H-covered Si(001)-2×1 with unrebonded SB steps, reaction BCl3(g) + H* → BCl2* + HCl(g) (exchange with a surface group; the two bonds swap partners) at a surface Si atom at a step's edge, 4.73 nm² cell by r2SCAN+rVV10 → d(B–Si) at the TS (bond formed) 2.21 Å, d(Cl–H) at the TS (bond formed) 1.58 Å, d(Si–H) at the TS (bond cleaved) 1.92 Å, d(B–Cl) at the TS (bond cleaved) 2.38 Å, lower bound on ν_imag at the transition state 701 cm⁻¹
clean Si0.25Ge0.75(001)-(2×1) with a_in-plane = a_Si (ε = −3.0%), reaction BH3(g) → BH2* + H* (dissociative adsorption) at the two atoms of one dimer (bare Si and bare Si), 2.36 nm² cell by r2SCAN+rVV10 (remark: one random arrangement of the alloy) → d(B–Si) at the TS (bond formed) 1.96 Å, d(H–Si) at the TS (bond formed) 1.53 Å, d(B–H) at the TS (bond cleaved) 1.92 Å, lower bound on ν_imag at the transition state 293 cm⁻¹
clean Si(001)-2×1, with one C atom just under the site, reaction BH3(g) → BH2* + H* (dissociative adsorption) at the two atoms of one dimer (bare Si and bare Si), 2.36 nm² cell by r2SCAN+rVV10 → d(B–Si) at the TS (bond formed) 1.99 Å, d(H–Si) at the TS (bond formed) 1.53 Å, d(B–H) at the TS (bond cleaved) 1.83 Å, lower bound on ν_imag at the transition state 331 cm⁻¹